Simulation summary

formula  space group  system  theory  remark  result
Pd5Au2Sb  I4/mmm, no. 139  (100) surface plane, 8.2 Å film  HSE  doubtful: it includes the strain energy of another functional's geometry  surface energy 1.2 J/m^2
Sc6In2N  Fm-3m, no. 225  (111) surface plane, 20.6 Å film  r²SCAN  -  average nearest-neighbor distance ⟨dNN⟩ 2.413 Å; film thickness measured between the outermost atomic centers 18.25 Å; shortest interatomic distance 2.179 Å
Y2PdCuAl4  Amm2  (010) surface, 8.5 Å film  GGA-PBEsol  -  E_vac − EF 4.0 eV
Mo3Al8  C2/m, no. 12  gallium incorporated on the aluminum sublattice (Ga_Al) (site 4 of 4), 1 in 24  SOGGA11  doubtful: the average over energy may be far from the value at the Fermi level itself, and can even change the other way  near-Fermi-level density of states (DOS, window half-width ≈ 0.4 eV) 0.190 states/eV per atom